Computed values

When the H_i^{0} defect in tetragonal ordered IrGa0.75Al0.25 (space group P4/mmm) (32-atom cell, chemical potentials of the pure elements) is calculated with MACE-MPA-0 (machine-learned potential), the E_form is 0.96 eV.

When the P_Ge^{0} defect in tetragonal MgGeP2 (space group P-4m2) (32-atom cell, chemical potentials of the pure elements) is calculated with DFT-r2SCAN, the E_form is 1.17 eV.